Calculated properties

[DFT-PBEsol] orthorhombic Cs4Ge3S3 in Fmm2, #42: volume = 35.3 Å³ per atom